crystal	space group	system	theory	electronic DOS in a window of about ±0.2 eV centered on the Fermi energy [states/eV per atom]
TiCr5	C2/m	-2.4% biaxial strain in the (010) plane, other dimensions held	TASK	0.563